Task: estimate the LC-ωPBE result for a Si dangling bond back-bonded to three C atoms near the interface of SiO₂ on the polar faces of 4H-SiC (model 3) (0.6 Å into the 4H-SiC from interface 1, the Si face, (0001), of 4H-SiC against SiO2, total charge 0, reaction: Si• + HCl → Si-Cl + H) (remark: one path at one site in one model; the released atom ends up bonded, not free; not checked against measurements).
Answer: forward reaction barrier 0.60 eV, reverse barrier 3.37 eV and reaction energy, ΔE -2.78 eV